{"compound": "R3c-LiTaO3, 180° wall on (11-20)", "system": "Y-wall, +3% biaxial strain in the plane normal to the polar axis", "method": "r2SCAN", "wall width 2ξ of a tanh profile [Å]": 2.9}